{"formula": "amorphous SiO2 with 4.1 OH per nm²", "case": "band of the Si-O stretch of O bonded to Hf and Si (the lower in wavenumber of 2 such; 3 modes per cell) at the reacting site after the step O-H* + (O)2Hf(NEtMe)2* → (O)3Hf(NEtMe)* + HNEtMe (earlier: Hf(NEtMe)4 binds at O-H and loses NEtMe as HNEtMe, then the grafted group loses NEtMe as HNEtMe to another O-H), 1.5 nm² cell", "xc": "DFT-PBEsol", "remark": "one small patch, and a learned potential made the glass; the product may have lower forms", "mean length of the bonds involved in the stretch [Å]": 1.619}
{"formula": "monoclinic HfO2", "sg": "P21/c", "case": "defect pair of strontium substituting for hafnium and lithium at an interstitial site, charge -1, atom: O with 1 Li at 1.92 Å, 3 Hf at 2.15 to 2.24 Å and 1 Sr at 2.51 Å, 1.9 Å from the defect", "xc": "DFT-r2SCAN", "ground-state q_Bader(O) [e]": -1.39, "change in O Bader charge relative to the perfect crystal [e]": -0.04}